Si2H6 adsorbed on Ta-precovered (17.7 nm⁻²) Si-terminated TaSi2(10-12), 1.53 nm² of surface per periodic cell; rev-vdW-DF2 (remark: an adsorbed state may be short-lived; it may split as it lands; the layer has a lower arrangement that the search missed); d_min(Si–Ta), adsorbate Si to surface Ta: 2.58 Å; d_min(H–Ta), adsorbate H to surface Ta: 2.02 Å; longest Si-H bond length in the adsorbate: 1.84 Å; intramolecular Si–Si bond length of the adsorbed species: 2.35 Å